Computed values

With r²SCAN, we obtain for the Cᵢ (q = 0) defect in tetragonal Ni₁₄FeSi [P4/mmm] (32 atoms per supercell) a maximum host-atom displacement Δr_max of 0.100 Å.

Calculations on the Hᵢ (q = 0) defect in tetragonal InZnAu₁₄ [P4/mmm] (32 atoms per supercell) with r²SCAN yield a maximum host-atom displacement Δr_max of 0.150 Å.

Calculations on the Bᵢ (q = 0) defect in monoclinic Al₈Fe₄Ca [C2/m] (26 atoms per supercell) with PBEsol yield a maximum host-atom displacement Δr_max of 0.366 Å.

Calculations on the Pᵢ (q = 0) defect in monoclinic In₄N₃P [Pm] (32 atoms per supercell) with r²SCAN yield a maximum host-atom displacement Δr_max of 1.424 Å.

Calculations on a neutral Zr interstitial in Hf4ZrS10 [P-3m1] (60-atom cell) with r2SCAN+D3(BJ) yield a maximum host-atom displacement Δr_max of 0.102 Å.

Calculations on the Liᵢ (q = 0) defect in orthorhombic HgNO₃I [Pnma] (48 atoms per supercell) with r2SCAN+D3(BJ) yield a maximum host-atom displacement Δr_max of 1.167 Å.

With r2SCAN+D3(BJ), we obtain for the Alᵢ (q = 0) defect in monoclinic AlBrI₂ [Cm] (36 atoms per supercell) a maximum host-atom displacement Δr_max of 0.602 Å.

Calculations on a neutral H interstitial in Ba2GaSnP [P-1] (30-atom cell) with r²SCAN yield a maximum host-atom displacement Δr_max of 0.134 Å.

Calculations on the Seᵢ (q = 0) defect in monoclinic Ti₂TaHfSe₈ [Cm] (36 atoms per supercell) with r2SCAN+D3(BJ) yield a maximum host-atom displacement Δr_max of 1.189 Å.

Calculations on the Nᵢ (q = 0) defect in hexagonal Ga₂Ag₃Ca [P6/mmm] (36 atoms per supercell) with r²SCAN yield a maximum host-atom displacement Δr_max of 0.310 Å.

Calculations on the Niᵢ (q = 0) defect in monoclinic Ni₂Hf₂Si₃ [P2₁/m] (28 atoms per supercell) with r²SCAN yield a maximum host-atom displacement Δr_max of 0.355 Å.

Calculations on the Cᵢ (q = 0) defect in hexagonal SnGe₂C [P6̄m2] (32 atoms per supercell) with r²SCAN yield a maximum host-atom displacement Δr_max of 0.575 Å.